r2SCAN predicts that LaSc18Hf5N24 in I4/mmm has a bulk modulus of 221 GPa.
r2SCAN gives HfRh6Ga5 in Cmmm a bulk modulus of 209 GPa.
r2SCAN predicts that Ti3W3C5N in P63mc has a bulk modulus of 336 GPa.
r2SCAN gives Ni10Co5OsTe32 in C2/m a bulk modulus of 40 GPa.
r²SCAN+U gives Mg4V4SiP15O48 in P1 a bulk modulus of 69 GPa.
r2SCAN predicts that Na3TlLa4Se8 in R-3m has a bulk modulus of 36 GPa.
r2SCAN predicts that Na5Y4Si4O17 in I-4 has a bulk modulus of 115 GPa.
r2SCAN gives MgCd2O3 in Cmc2_1 a bulk modulus of 111 GPa.
Measurements on GaS (P63/mmc) find a bulk modulus of 37 GPa. r2SCAN predicts that beta-GaS has a bulk modulus of 24 GPa.
r²SCAN+rVV10 gives CuMo3Te4 in P-1 a bulk modulus of 69 GPa.
PBEsol predicts that Al5GeP4 in I-4 has a bulk modulus of 78 GPa.
r2SCAN gives Zr3CoSi3 in Pnma a bulk modulus of 160 GPa.